Calculated properties

compound & space group & theory & remark & energy of mixing ΔE$_{mix}$ (reference states: GaSe$_{2}$ and AlSe$_{2}$, both in space group P-1) [meV per atom] \\
\hline
GaAlSe$_{4}$ & P1 & GAM & doubtful: it includes the strain energy of another functional's geometry & 1.594 \\